W3S4Se2, ultrathin sheet, biaxial in-plane strain ε = +4.5% by HSE06 (remark: doubtful) -> CBM depth below vacuum 4.1 eV
ordered Sb2Se1.5Te1.5, ultrathin sheet by PBEsol -> CBM depth below vacuum 4.9 eV
BiScSe2Te, ultrathin sheet by PBE (remark: doubtful) -> CBM depth below vacuum 4.7 eV
Sb4S3SeTe2, ultrathin sheet, ε = +4% along the shortest lattice translation, zero transverse strain by HSE06 (remark: doubtful) -> CBM depth below vacuum 4.8 eV
NiMnP2S6, ultrathin sheet by PBE -> CBM depth below vacuum 5.1 eV
ZrS2, ultrathin sheet, biaxial in-plane strain ε = -1% by PBEsol -> CBM depth below vacuum 5.4 eV
TiSeTe, ultrathin sheet by PBE -> CBM depth below vacuum 5.1 eV
SnSe, ultrathin sheet by LDA -> CBM depth below vacuum 3.7 eV
ordered In0.5Ga0.5Se, ultrathin sheet, uniaxial strain of +1.6% parallel to the shortest primitive vector by PBEsol (remark: doubtful) -> CBM depth below vacuum 4.6 eV
SnGeSSe, ultrathin sheet by PBE (remark: doubtful) -> CBM depth below vacuum 3.8 eV
WSSe, sheet by PBEsol (remark: doubtful) -> CBM depth below vacuum 4.0 eV
WTe2, ultrathin sheet by revPBE -> CBM depth below vacuum 3.6 eV